DFT results

pristine CoSi2(111) terminated by a complete Si–Co–Si triple layer, N atom (bonded to O, and to 2 Si and Co of the surface) of intact adsorbed NO, coverage 0.91 per nm²
functional: PBEsol ΔSCF on r2SCAN+rVV10 geometries
remark: not checked against measurements
N 1s binding energy shift relative to N bonded to 3 H in gas-phase NH3, with the work function of the adsorbate-free surface added: -1.15 eV

bare RuAl(110), N atom (in C8H24N4Ta; bonded to 2 C and Ta; N-C 1.45 to 1.46 Å, N-Ta 2.01 Å) of reacted Ta(NMe2)5 (split into C8H24N4Ta (on Al and Ru), C2H5N (on Al and Ru) and H (on Ru)), coverage 1.00 per nm²
functional: PBEsol ΔSCF on r2SCAN+rVV10 geometries
remark: not checked against measurements; other products may be lower
N 1s binding energy shift relative to the average over inequivalent N atoms bonded to 2 C and Ta in gas-phase Ta(NMe2)5, with the work function of the adsorbate-free surface added: 0.31 eV

Al2O3(0001) (α phase, clean surface), N atom (in C9H24HfN3; bonded to 2 C and Hf) of the adsorbed product of the step Hf(NEtMe)4 → Hf(NEtMe)3* + NEtMe*, coverage 0.73 per nm²
functional: PBEsol ΔSCF on r2SCAN+rVV10 geometries
remark: not checked against measurements; the product may have lower forms
XPS chemical shift of N 1s referenced to N bonded to 2 C and one Hf in TEMAHf vapor: -0.14 eV

pristine p(2×2)-reconstructed Ge(100) with buckled dimers, N atom (in C6H18HfN3; bonded to 2 C and Hf, and to Ge of the surface) of the adsorbed product of the step Hf(NMe2)4 → Hf(NMe2)3* + NMe2*, coverage 0.78 per nm²
functional: PBEsol ΔSCF on r2SCAN+rVV10 geometries
remark: not checked against measurements; the product may have lower forms
core-level shift (CLS) of N 1s referenced to the N atom with 2 C and one Hf as nearest neighbors in an isolated Hf(NMe2)4 molecule: 0.84 eV

wurtzite AlN, point defect Tc_Al, charge 0, atom: N with 4 Al at 1.91 to 1.95 Å, 2.6 Å from the defect
functional: HSE06 ΔSCF on r2SCAN geometries
remark: such values missed their lab check
N 1s binding energy shift with respect to the pristine bulk: 0.42 eV

pristine surface of amorphous InGaZnO4, N atom (bonded to 2 C and Zr, and to Ga of the surface) of intact adsorbed ZrCp(NMe2)3, coverage 0.86 per nm²
functional: PBEsol ΔSCF on r2SCAN+rVV10 geometries
remark: not checked against measurements; one small patch, and a learned potential made the glass; at best metastable, as a reacted form is lower
shift in N 1s binding energy from that of N bonded to 2 C and Zr in tris(dimethylamido)cyclopentadienylzirconium vapour: 1.01 eV

Al0.25Ga0.75N/GaN(0001) with the Al0.25Ga0.75N coherently strained to the substrate, N atom (bonded to 1 Al at 1.89 Å and 3 Ga at 1.95 Å; 5.1 Å from the defect's centre; 4.2 Å into the Al0.25Ga0.75N from the interface at the N face (000-1) of GaN) at an N vacancy (charge 0; spin moment 1 μB; 0.9 Å into the GaN from the interface at the N face (000-1) of GaN) in a stack
functional: HSE06 ΔSCF
remark: atoms' shifts narrowly missed their lab check; one small model of the interface; the alloy is an ordered stand-in; the mean of any spin-split line
N 1s core-level shift relative to the same atom in the defect-free structure: 0.05 eV

rutile GeO2 [P42/mnm], N on O's site next to interstitial H, charge 0, atom: N with 1 H at 1.02 Å, 3 Ge at 1.92 to 1.93 Å and 1 O at 2.49 Å, part of the defect
functional: HSE06 ΔSCF on r2SCAN geometries
remark: such values missed their lab check
N 1s core-level shift with respect to N_O in the -1 charge state: 2.23 eV

hydroxylated α-cristobalite SiO2(101) (single silanols, 4.9 OH/nm²), N atom (in C7H12NZr; bonded to 2 C and Zr) of the adsorbed product of the step O-Zr(C5H5)(NMe2)2* → O-ZrH(C5H5)(NMe2)* + MeN=CH2 (earlier: ZrCp(NMe2)3 binds at O-H and loses NMe2 as HNMe2), coverage 0.61 per nm²
functional: r2SCAN ΔSCF on r2SCAN+rVV10 geometries
remark: not checked against measurements; the product may have lower forms
shift in N 1s binding energy from that of N bonded to 2 C and Zr in tris(dimethylamido)cyclopentadienylzirconium vapour: 0.68 eV
initial-state part of the N 1s shift (relative to N bonded to 2 C and Zr in gaseous ZrCp(NMe2)3): 1.29 eV
final-state (screening) part of the N 1s shift (relative to N bonded to 2 C and Zr in gaseous ZrCp(NMe2)3): -0.61 eV

pristine NiAl(110), N atom (in H7NSi3; bonded to 3 Si, and to Al of the surface) of reacted trisilylamine (split into H7NSi3 (on Al and Ni) and 2 × H (on Ni)), coverage 1.08 per nm²
functional: r2SCAN ΔSCF on r2SCAN+rVV10 geometries
remark: not checked against measurements; other products may be lower
N 1s binding energy shift relative to N bonded to 3 Si in gas-phase SiH3(NSi2H6), with the work function of the adsorbate-free surface added: -1.31 eV
nitrogen 1s chemical shift (initial-state part, relative to nitrogen bonded to 3 Si in SiH3(NSi2H6) vapour, after adding the work function of the surface without adsorbates): 1.31 eV
screening contribution to the N 1s binding energy shift with respect to N bound to 3 Si in gaseous SiH3(NSi2H6), with the work function of the adsorbate-free surface added: -2.62 eV

β-Si3N4 (0001) with surface densities of 6.0 nm⁻² for NH2 and 6.0 nm⁻² for NH, N atom (in C7H14HfN3; bonded to 2 C and Hf; accepting an H bond from N) of the adsorbed product of the step N-Hf(C5H5)(NMe2)2* + N2H4 → N-Hf(C5H5)(NMe2)(NHNH2)* + HNMe2 (earlier: HfCp(NMe2)3 binds at N-H and loses NMe2 as HNMe2), coverage 0.67 per nm²
functional: r2SCAN ΔSCF on r2SCAN+rVV10 geometries
remark: not checked against measurements; the product may have lower forms
N 1s CLS (reference: N bonded to 2 C and 1 Hf in CpHf(NMe2)3 gas): -1.33 eV
N 1s core-electron binding-energy shift excluding final-state screening, relative to N coordinated by 2 C and Hf in gas-phase HfCp(NMe₂)₃: -0.54 eV
final-state component of the N 1s CLS vs N bonded to 2 C and Hf in HfCp(NMe2)3(g): -0.79 eV

Ru(0001), with a quarter layer of O in hcp hollows (2×2), N atom (bonded to 2 N, and to 2 Ru of the surface) of intact adsorbed benzotriazole, coverage 0.99 per nm²
functional: RPBE ΔSCF on r2SCAN+rVV10 geometries
remark: not checked against measurements
core-level N 1s binding-energy shift (relative to N bonded to 2 N in gaseous benzotriazole, after adding the adsorbate-free surface's work function): -0.56 eV

pristine iridium (111) substrate, N atom (in C6H14NSi; bonded to 2 C and Si) of reacted SiH3(NiPr2) (split into C6H14NSi (on Ir) and 3 × H (on Ir)), coverage 0.98 per nm²
functional: PBEsol ΔSCF on r2SCAN+rVV10 geometries
remark: not checked against measurements; other products may be lower
N 1s core-level shift with respect to gaseous SiH3(NiPr2) (its N bound to 2 C and Si) after addition of the adsorbate-free surface work function: 0.00 eV

wurtzite GaN, point defect Ru_i, charge +2, atom: N with 4 Ga at 1.98 to 2.06 Å and 1 Ru at 2.25 Å, 2.2 Å from the defect
functional: HSE06 ΔSCF on r2SCAN geometries
remark: such values missed their lab check
N 1s binding energy shift with respect to the pristine bulk: 1.23 eV

hydroxylated monoclinic HfO2(-111), with 2.3 terminal OH and 2.3 bridging OH per nm², N atom (in C6H17HfN2; bonded to 2 C and Hf) of the adsorbed product of the step O-Hf(NEtMe)3* → O-HfH(NEtMe)2* + MeN=CHMe (earlier: Hf(NEtMe)4 binds at O-H and loses NEtMe as HNEtMe), coverage 0.76 per nm²
functional: HSE06 ΔSCF on r2SCAN+rVV10 geometries
remark: not checked against measurements; the product may have lower forms
XPS chemical shift of N 1s referenced to N bonded to 2 C and one Hf in TEMAHf vapor: -0.25 eV

amorphous HfO2 layer between (001)-oriented TiN electrodes with an additional 5.2 oxygen atoms per square nanometre, N atom (bonded to 1 N at 1.38 Å and 3 Ti at 2.10 to 2.25 Å; bonded to the added N; in the electrode's outer plane) at interstitial N (1.2 Å outside the electrode's outer plane) in a stack
functional: r2SCAN ΔSCF
remark: atoms' shifts narrowly missed their lab check; one small model of the interface; the stack has a lower, rebuilt form; includes a wider rearrangement of the stack
N 1s core-level shift relative to the same atom in the defect-free structure: 1.36 eV

bare, unpassivated (-111) surface of the monoclinic polymorph of ZrO2, N atom (in C6H18HfN3; bonded to 2 C and Hf) of the adsorbed product of the step Hf(NMe2)4 → Hf(NMe2)3* + NMe2*, coverage 0.75 per nm²
functional: PBEsol ΔSCF on r2SCAN+rVV10 geometries
remark: not checked against measurements; the product may have lower forms
core-level shift (CLS) of N 1s referenced to the N atom with 2 C and one Hf as nearest neighbors in an isolated Hf(NMe2)4 molecule: -0.18 eV

bixbyite In2O3 [Ia-3], N_O–F_O, charge 0, atom: N with 4 In at 2.12 to 2.17 Å, part of the defect
functional: HSE06 ΔSCF on r2SCAN geometries
remark: such values missed their lab check
N 1s core-level shift with respect to N_O in the -1 charge state: 0.69 eV

HfZrO4 [Pc], N_O–F_O, polar orthorhombic phase, Hf and Zr in alternate (001) planes, charge 0, on the O site with 2 Zr at 2.04 to 2.16 Å and 1 Hf at 2.13 Å and the O site with 2 Hf at 2.12 to 2.24 Å and 2 Zr at 2.15 to 2.26 Å, atom: N with 2 Zr at 2.10 to 2.20 Å, 2 Hf at 2.12 to 2.17 Å, 1 F at 2.53 Å and 4 O at 2.60 to 2.72 Å, part of the defect
functional: PBEsol ΔSCF on r2SCAN geometries
remark: such values missed their lab check
N 1s core-level shift with respect to N_O in the -1 charge state: 0.24 eV

hexagonal La2O3 [P-3m1], N on O's site next to a vacancy of O, charge +1, on the O site with 4 La at 2.37 to 2.45 Å and the O site with 6 La at 2.73 Å, atom: N with 6 La at 2.51 to 2.98 Å and 2 O at 3.16 Å, part of the defect
functional: HSE06 ΔSCF on r2SCAN geometries
remark: such values missed their lab check
N 1s core-level shift with respect to N_O in the -1 charge state: 0.26 eV

pristine rhodium (111) substrate, N atom (bonded to 2 C, and to Rh of the surface) of intact adsorbed pyridine, coverage 1.01 per nm²
functional: PBEsol ΔSCF on r2SCAN+rVV10 geometries
remark: not checked against measurements
core-level N 1s binding-energy shift (relative to N bonded to 2 C in gaseous pyridine, after adding the adsorbate-free surface's work function): -1.49 eV

Si(001)–Si3N4 interface, N atom (bonded to 3 Si at 1.75 to 1.79 Å; 2.9 Å from the defect's centre; 2.9 Å into the amorphous Si3N4 from the interface) at interstitial H (charge +1; 1.5 Å into the amorphous Si3N4 from the interface) in a stack
functional: PBEsol ΔSCF on HSE06 geometries
remark: atoms' shifts narrowly missed their lab check; one small model of the interface
N 1s binding energy shift relative to the average inside the defect-free amorphous Si3N4: 0.75 eV
initial-state (IS) core-level shift ΔEIS of N 1s, with the mean binding energy inside the defect-free amorphous Si3N4 taken as zero: 0.87 eV
final-state shift ΔEFS(N 1s) vs. the mean line inside a-Si3N4 without the defect: -0.12 eV

pristine copper (111) substrate, N atom (bonded to 2 H and N, and to Cu of the surface) of intact adsorbed Me2NNH2, coverage 1.14 per nm²
functional: r2SCAN ΔSCF on r2SCAN+rVV10 geometries
remark: not checked against measurements
core-level N 1s binding-energy shift (relative to N bonded to 2 H and N in gaseous Me2NNH2, after adding the adsorbate-free surface's work function): 0.12 eV
initial-state part of the N 1s shift (relative to N bonded to 2 H and N in gaseous Me2NNH2, after adding the adsorbate-free surface's work function): 3.10 eV
final-state (screening) part of the N 1s shift (relative to N bonded to 2 H and N in gaseous Me2NNH2, after adding the adsorbate-free surface's work function): -2.98 eV

polar-oriented Al0.25Ga0.75N with Si3N4 overlayers, N atom (bonded to 1 Si at 1.84 Å, 1 Al at 1.91 Å and 2 Ga at 1.98 to 2.06 Å; 5.1 Å from the defect's centre; 0.7 Å into the Al0.25Ga0.75N from the interface at the N face (000-1) of Al0.25Ga0.75N) at an N vacancy (charge +2; spin moment 1 μB; 1.8 Å into the amorphous Si3N4 from the interface at the N face (000-1) of Al0.25Ga0.75N) in a stack
functional: HSE06 ΔSCF
remark: atoms' shifts narrowly missed their lab check; one small model of the interface; the mean of any spin-split line; not converged with the cell's size
N 1s binding energy shift referenced to the average in the interior of defect-free Al0.25Ga0.75N: 1.26 eV

half-monolayer (2×1) phase of O in triply coordinated sites on Mo(110), N atom (in C2H6N; bonded to 2 C, and to 2 Mo of the surface) of reacted ZrCp(NMe2)3 (split into C9H17N2Zr (on Mo and O) and C2H6N (on Mo)), coverage 0.89 per nm²
functional: RPBE ΔSCF on r2SCAN+rVV10 geometries
remark: not checked against measurements; other products may be lower
N 1s binding energy plus the adsorbate-free surface's work function, minus the 1s binding energy of N bonded to 2 C and Zr in gas-phase ZrCp(NMe2)3: 0.36 eV

(111)-oriented TiN with O on every N site of the next growth layer and H attached to one of every three such O atoms, N atom (bonded to 2 H and 2 C) of intact adsorbed HNMe2, coverage 1.08 per nm²
functional: RPBE ΔSCF on r2SCAN+rVV10 geometries
remark: not checked against measurements; an idealized termination; at best metastable, as a reacted form is lower; the hole is probably overscreened in this small cell
core-level N 1s binding-energy shift (relative to N bonded to H and 2 C in gaseous HNMe2, after adding the adsorbate-free surface's work function): 0.15 eV

SiO2 on Si3N4, N atom (bonded to 3 Si at 1.71 to 1.74 Å; 4.6 Å from the defect's centre; 1.8 Å into the amorphous Si3N4 from the interface) at an O vacancy (charge 0; 1.4 Å into the amorphous SiO2 from the interface) in a stack
functional: PBEsol ΔSCF on HSE06 geometries
remark: atoms' shifts narrowly missed their lab check; one small model of the interface; atoms move off their sites
N 1s binding energy shift relative to the average inside the defect-free amorphous Si3N4: -0.12 eV
initial-state (IS) core-level shift ΔEIS of N 1s, with the mean binding energy inside the defect-free amorphous Si3N4 taken as zero: -0.38 eV
final-state shift ΔEFS(N 1s) vs. the mean line inside a-Si3N4 without the defect: 0.26 eV

clean C54-TiSi2(001), N atom (in C8H21N2Si; bonded to H, C and Si, and to Ti of the surface; one of 2 alike) of reacted SiH2(NHtBu)2 (split into C8H21N2Si (on Si and Ti) and H (on Si)), coverage 0.64 per nm²
functional: RPBE ΔSCF on r2SCAN+rVV10 geometries
remark: not checked against measurements; the thin slab distorts; the surface is metastable, as it has a lower form; other products may be lower
core-level N 1s binding-energy shift (relative to N bonded to H, C and Si in gaseous SiH2(NHtBu)2, after adding the adsorbate-free surface's work function): -0.76 eV

zincite (ZnO), N_O–F_O, charge 0, atom: N with 4 Zn at 1.88 to 1.94 Å, part of the defect
functional: r2SCAN ΔSCF
remark: such values missed their lab check
N 1s core-level shift with respect to N_O in the -1 charge state: 0.59 eV
initial-state N 1s binding-energy shift with respect to the N_O defect with charge -1: 0.57 eV
core-hole screening contribution to the N 1s binding-energy shift with respect to substitutional N_O with charge -1: 0.02 eV

pristine p(2×2)-reconstructed Si(100) with buckled dimers, N atom (in C4H13N2Si; bonded to 2 C and Si, and to Si of the surface) of reacted SiH(NMe2)3 (split into C4H13N2Si (on Si) and C2H6N (on Si)), coverage 0.85 per nm²
functional: r2SCAN ΔSCF on r2SCAN+rVV10 geometries
remark: not checked against measurements; other products may be lower
ΔEB(N 1s) relative to gas-phase 3DMAS (N bound to 2 C and Si): 1.49 eV
N 1s XPS binding energy shift due to initial-state effects, relative to N attached to 2 C and Si in 3DMAS vapor: 3.71 eV
final-state (screening) part of the N 1s shift (relative to N bonded to 2 C and Si in gaseous SiH(NMe2)3): -2.22 eV

bare Co(0001), N atom (in C6H6N; bonded to H and C, and to 2 Co of the surface) of the adsorbed product of the step aniline → NHPh* + H* (aniline dissociates at a bond to H), coverage 1.19 per nm²
functional: RPBE ΔSCF on r2SCAN+rVV10 geometries
remark: not checked against measurements; the product may have lower forms
core-level N 1s binding-energy shift (relative to N bonded to 2 H and C in gaseous aniline, after adding the adsorbate-free surface's work function): -2.25 eV

bare W(110), N atom (bonded to O, and to 3 W of the surface) of intact adsorbed NO, coverage 0.88 per nm²
functional: r2SCAN ΔSCF on r2SCAN+rVV10 geometries
remark: not checked against measurements; at best metastable, as a reacted form is lower
N 1s binding energy shift relative to N bonded to 3 H in gas-phase NH3, with the work function of the adsorbate-free surface added: -2.38 eV
nitrogen 1s chemical shift (initial-state part, relative to nitrogen bonded to 3 H in NH3 vapour, after adding the work function of the surface without adsorbates): 3.01 eV
screening contribution to the N 1s binding energy shift with respect to N bound to 3 H in gaseous NH3, with the work function of the adsorbate-free surface added: -5.39 eV